crystal & symmetry & case & functional & result \\
\hline
CaPb2Te3 & Immm & - & DFT-r2SCAN & directionally averaged hole effective mass (harmonic mean) 0.183 mₑ \\
LuScO3 & Pnma & (100) surface, 11.3 Å film & r²SCAN+rVV10 & conduction band minimum below the vacuum level 2.53 eV \\